DFT results

vdW-DF-C09 gives Pb$_2$CdSe$_3$ in No. 164 a mean electron effective mass of 0.22 electron masses.
PET-MAD-S 1.6 (machine-learned potential) predicts that a Ta$_{\mathrm{Zr}}$ center (next to 2 C and 4 N) in Hf$_3$Zr$_3$CN$_3$ in No. 1 (1 of 9 replaced) has a substitution energy of 1.19 eV.
DFT-r2SCAN gives a Ti$_{\mathrm{Hf}}$ center in a sheet of HfS$_2$ (dopant: Ti, 11.1%) an electron affinity of 5.35 eV.
r2SCAN+rVV10 predicts that Fe substituting for Ir (next to 6 Hf, 4 Ir and 2 Mg) in MgHf5Ir6 in C2/m (1 in 12) has a substitution energy of 1.79 eV.
MACE-MPA-0 (machine-learned potential) gives the (100) surface of IrPdGe in P4/nmm (9.6 Å film) a surface energy of 1.51 J/m².
r2SCAN+rVV10 predicts that Rh$_2$ZnIn$_5$ in No. 84 has a density of states within about 0.4 eV of the Fermi level of 0.306 states/eV per atom.
DFT-r2SCAN predicts that a Re$_{\mathrm{Ge}}$ center (site 2 of 3) in IrGe$_4$ in No. 152 (1 of 24 replaced) has a lattice constant a of 6.169 Å, a lattice constant c of 7.898 Å, a mean distance from the doped site to its 4 nearest neighbours of 2.551 Å and a change in volume per atom of -0.872 %.
DFT-HSE06 gives a V$_{\mathrm{Hg}}^{×}$ center in NaBaHgSb in No. 216 (32-atom cell, μ$_i$ = μ$_i$(pure element)) (remark: doubtful: it includes the strain energy of another functional's geometry) a formation energy of 0.22 eV.
DFT-r2SCAN predicts that the (11-20) facet of ordered GaP$_{0.4}$Sb$_{0.6}$ in No. 160 (4.1 Å thick film) has an ionization potential of 5.33 eV.
r2SCAN+D3(BJ) gives Cu substituting for Cd (site 3 of 3) in MgCd5S6 in R3 (1 in 20) a computed widest gap near the Fermi level of 1.624 eV and a computed gap between filled and empty levels of 0.164 eV.
r2SCAN+rVV10+SOC gives a sheet of UO2F2 in R-3m (3 layers) a hole mass (harmonic mean over directions) of 3.809 m_e.
r2SCAN+rVV10 gives a Bi$_{\mathrm{Cd}}$ center (next to 3 S and 1 Se) in ordered Mg$_{0.25}$Cd$_{0.75}$S$_{0.75}$Se$_{0.25}$ in No. 1 (1 of 12 replaced) a net spin moment of the cell of 1 μB and a largest spin moment on one atom of 0.299 μB.
PET-MAD-S 1.6 (machine-learned potential) gives a W$_{\mathrm{Zr}}$ center in Zr$_2$Ir$_6$B in No. 123 (1 of 8 replaced) a substitution energy of 2.90 eV.
r2SCAN-L gives a Hf$_{\mathrm{Ti}}^{×}$ center (site 2 of 2) in ordered Hf$_{0.25}$Ti$_{0.75}$MoC$_2$ in No. 10 (supercell size: 32 atoms) a density of states within about 0.4 eV of the Fermi level of 0.337 states/eV per atom.
revTPSS gives SiSO in No. 24 a formation energy of -1.66 eV per atom.
PET-OMAD-S (machine-learned potential) gives Sr$_5$Ca in No. 189 a bulk modulus of 13 GPa.